Calculated properties

When a C atom (in C4H9AlO; bonded to 3 H and Al) of the adsorbed product of the step O-AlMe(OiPr)* + H → O-AlMe(OCMe2)* + H2 (earlier: AlMe2(OiPr) monomer binds at O-H and loses Me as CH4) on α-cristobalite SiO2(101) with 4.9 single silanols per nm² (coverage 0.61 per nm²) is calculated with HSE06 ΔSCF on r2SCAN+rVV10 geometries (remark: its lab check passed, but had no case like this; the product may have lower forms), the C 1s core-level binding energy (CLBE, from the surface's pre-adsorption vacuum level, aligned to one measured peak) is 289.04 eV.